Calculated properties

atomic Si adsorbed on Ru(0001) precovered with 11.8 Si per nm², 1.02 nm² cell by r2SCAN+rVV10//rev-vdW-DF2 (remark: the same calculation in rev-vdW-DF2 missed its lab check on clean surfaces; the layer has a lower arrangement that the search missed) => formation energy (reference species: SiH4(g), H2(g)) -0.89 eV, adsorption energy penalty vs. the clean surface (positive = weaker binding) 0.41 eV
V_Ga near the Al2O3/In0.5Ga0.5As(110) interface, 1.0 Å into the In0.5Ga0.5As from interface 1, the upper (110) face of In0.5Ga0.5As against Al2O3, at a site bonded to 3 As + 1 O, Fermi level at the VBM of In0.5Ga0.5As, against α-Ga by HSE06 (remark: one site in one model; includes a wider rearrangement of the stack; not converged with the cell's size; a hybrid's energy for a metal is a doubtful reference; not checked against measurements) => defect formation energy E_f for q = -1 2.19 eV
NH2 on the (211) surface of iridium precovered with 14.6 fluorine atoms per nm², periodic surface cell of 1.09 square nanometres by optB88-vdW//rev-vdW-DF2 (remark: the same calculation in rev-vdW-DF2 missed its lab check on clean surfaces; the layer rearranges into a higher form than its reference, and a lower one may exist; the layer has a lower arrangement that the search missed) => formation energy (reference species: NH3(g), H2(g)) -0.59 eV, adsorption energy penalty vs. the clean surface (positive = weaker binding) 0.70 eV
interstitial H near the interface of GeO2 on Ge(001), 0.3 Å into the amorphous GeO2 from interface 2, bonded to 1 O at charge +1, bonded to 1 Ge at charge -1, Fermi level at the VBM of Ge, against H2 molecules by HISS (remark: one site in one model; its rebonding leaves an atom further out short of a bond; not checked against measurements) => defect formation energy E_f for q = 0 1.19 eV, defect formation energy E_f for q = -1 1.78 eV
interstitial H near the interface of HfO2/SiO2 on Si0.75Ge0.25(001) strained to Si, 0.1 Å into the Si0.75Ge0.25 from interface 1, the upper (001) face of Si0.75Ge0.25 against SiO2, bonded to 1 Ge + 1 Si at charge +1, bonded to 1 Si at charge -1, Fermi level at the VBM of Si0.75Ge0.25, against H2 molecules by HISS (remark: one site in one model; not checked against measurements) => defect formation energy E_f for q = +1 0.26 eV, defect formation energy E_f for q = 0 0.86 eV, defect formation energy E_f for q = -1 1.87 eV
interstitial H in the SiO2/Ge(001) interface region, 4.2 Å into the Ge from interface 2, bonded to 2 Ge at charge +1 and to 1 Ge at charge -1, E_F at the Ge VBM, vs. H2 molecules by HSE06 (remark: one site in one model; its depth differs with its charge; not checked against measurements) => defect formation energy E_f for q = +1 1.04 eV, defect formation energy E_f for q = -1 1.85 eV
Co(CH3CH(CH3)NCHCNCH(CH3)CH3)(iPr-dad) adsorbed on Co/Si-terminated CoSi2(110), iPr-dad: 1,4-diisopropyl-1,4-diazabutadiene by rev-vdW-DF2 (remark: this method missed its lab check) => formation energy relative to Co(s), CH4(g), NH3(g) and H2(g) 12.61 eV
CF3/Rh(100) adsorption system by rev-vdW-DF2 (remark: this method missed its lab check) => formation energy relative to HF(g), CH4(g) and H2(g) 2.06 eV
near-interfacial C atom occupying one Si site in a stack of SiO2 on the polar planes of 4H-SiC, 1.3 Å into the amorphous SiO2 from interface 2, the C face, (000-1), of 4H-SiC against SiO2, at a site bonded to 4 O, Fermi level at the VBM of 4H-SiC, against graphite and Si by HISS (remark: one site in one model; involves a charge that breaks a bond of the interface's own; not checked against measurements) => defect formation energy E_f for q = -1 9.67 eV
gallium substituting for aluminum near the interface of amorphous Al2O3 on amorphous InGaZnO4, 2.0 Å into the amorphous Al2O3 from interface 2, at a site bonded to 4 O, Fermi level at the VBM of amorphous InGaZnO4, against α-Ga and fcc Al by HISS (remark: one site in one model; a hybrid's energy for a metal is a doubtful reference; not checked against measurements) => defect formation energy E_f for q = 0 3.19 eV
AlH(CH3)(ads) on RuAl(100) (Al-term., 1.9 PF3/nm² preadsorbed), periodic surface cell of 1.07 square nanometres by r2SCAN+rVV10//rev-vdW-DF2 (remark: the same calculation in rev-vdW-DF2 missed its lab check on clean surfaces) => formation energy with respect to solid Al and gas-phase CH4 -0.18 eV, adsorption energy penalty vs. the clean surface (positive = weaker binding) -0.40 eV
Ti(N(CH3)2)2Cl adsorbed on Si/Ti-terminated C54-TiSi2(131) (axes a < b < c) by rev-vdW-DF2 (remark: this method missed its lab check) => ΔE_f (vs. Ti(s), CH4(g), NH3(g), HCl(g), H2(g)) -2.15 eV
Ta(NH3)Cp adsorbed on N-terminated ε-TaN(10-11) by RPBE//rev-vdW-DF2 (remark: the same calculation in rev-vdW-DF2 missed its lab check) => formation energy relative to Ta(s), CH4(g), NH3(g) and H2(g) 5.39 eV
interstitial O near the interface of amorphous HfO2 on amorphous In2O3, 3.4 Å into the amorphous HfO2 from interface 2, bonded to 3 Hf + 1 O at charge 0, bonded to 3 Hf at charge -2, Fermi level at the VBM of amorphous In2O3, against O2 molecules by HSE06 (remark: one site in one model; not checked against measurements) => defect formation energy E_f for q = 0 1.17 eV, defect formation energy E_f for q = -1 3.80 eV
oxygen interstitial (O_i) in low-density amorphous InGaZnO4, density 5.53 g/cc, site hosting a peroxide anion at net defect charge 0, cation–O distances 1.94 Å (Ga) and 2.19 Å (In) for one atom, 2.02 Å (Ga) and 2.14 Å (In) for the other, electron chemical potential at the CBM, ½O2 reference state by HSE06 (remark: a learned potential made the glass; not checked against measurements, and a related check on crystals missed; a single hole may be bound too weakly; one site in one model) => E^f (q = -1) 0.31 eV
zinc substituting for hafnium near the interface of amorphous HfO2 on amorphous InGaZn4O7, interface 1, 2.5 Å into amorphous HfO2, O coordination 7, Fermi energy at the top of the a-InGaZn4O7 valence band, referenced to hcp Zn and hcp Hf by r2SCAN (remark: one site in one model; not checked against measurements) => defect formation energy E_f for q = +1 8.94 eV, defect formation energy E_f for q = 0 9.35 eV, defect formation energy E_f for q = -1 10.18 eV, defect formation energy E_f for q = -2 10.89 eV
atomic Ir adsorbed on Al/Ir-terminated IrAl(110) precovered with 3.9 I per nm², periodic surface cell of 1.02 square nanometres by RPBE//rev-vdW-DF2 (remark: the same calculation in rev-vdW-DF2 missed its lab check on clean surfaces) => formation energy relative to Ir(s) 1.34 eV, adsorption energy penalty vs. the clean surface (positive = weaker binding) -0.19 eV
cyclo[CCHCHCHCH] adsorbed on Si-terminated IrSi(011) (axes b < a < c) precovered with 15.3 Si per nm², 1.57 nm² cell by RPBE//rev-vdW-DF2 (remark: the same calculation in rev-vdW-DF2 missed its lab check on clean surfaces; the surface itself rearranges; an adsorbed state may be short-lived; the layer is metastable) => formation energy (reference species: CH4(g), H2(g)) 6.45 eV, adsorption energy penalty vs. the clean surface (positive = weaker binding) -0.56 eV
interstitial Si near the interface of HfO2/SiO2 on Si(001), 2.5 Å into the amorphous HfO2 from interface 2, the first interface of SiO2 with HfO2, bonded to 1 Hf + 3 O at charge +2, bonded to 1 Hf + 3 O at charge 0, Fermi level at the VBM of Si, against Si by HISS (remark: one site in one model; not converged with the cell's size; not checked against measurements) => defect formation energy E_f for q = 0 2.16 eV
N_O substitutional defect near the Al2O3/Al0.25Ga0.75N(0001) interface, 1.0 Å into the amorphous Al2O3 from interface 1, the Ga face, (0001), of Al0.25Ga0.75N against Al2O3, at a site bonded to 2 Al + 1 Ga, Fermi level at the VBM of Al0.25Ga0.75N, against N2 molecules and O2 molecules by HSE06 (remark: one site in one model; the defect moves or rebonds away from this site; not converged with the cell's size; not checked against measurements) => defect formation energy E_f for q = +5 1.30 eV
V_O near the a-La2O3/a-HfO2 interface, 4.5 Å into the amorphous La2O3 from interface 2, site bonded to 4 La, E_F at the VBM of amorphous La2O3, vs. O2 molecules by HSE06 (remark: one site in one model; not converged with the cell's size; a lower structure may be missing; not checked against measurements) => defect formation energy E_f for q = +2 -0.68 eV
gallium substituting for hafnium near the interface of amorphous HfO2 on amorphous InGa3Zn2O8, 5.8 Å into the amorphous HfO2 from interface 2, at a site bonded to 7 O, Fermi level at the VBM of amorphous InGa3Zn2O8, against α-Ga and hcp Hf by HISS (remark: one site in one model; a hybrid's energy for a metal is a doubtful reference; not checked against measurements) => defect formation energy E_f for q = +1 5.60 eV, defect formation energy E_f for q = 0 8.07 eV
V_O near the a-La2O3/a-SiO2 interface, 2.4 Å into the amorphous La2O3 from interface 1, site bonded to 3 La, E_F at the VBM of amorphous La2O3, vs. O2 molecules by r2SCAN (remark: one site in one model; a lower structure may be missing; not checked against measurements) => defect formation energy E_f for q = +2 0.21 eV
tungsten vacancy close to the a-HfO2/ML-WSe2 interface, 3.2 Å into the monolayer WSe2 from interface 2, at a site bonded to 6 Se, Fermi level at the VBM of monolayer WSe2, against bcc W by HSE06+D3(BJ) (remark: one site in one model; a broken-symmetry spin state; a hybrid's energy for a metal is a doubtful reference; not checked against measurements) => defect formation energy E_f for q = -2 6.88 eV